hexagonal Ni₃In, vanadium substitutional on indium, 16.7% V by r2SCAN → D(E) averaged from about 0.4 eV below to about 0.4 eV above EF 0.922 states/eV per atom, near-EF spin polarization -27.05 %, total spin magnetic moment of the cell 2.286 μB, largest local magnetic moment (spin contribution) 0.419 μB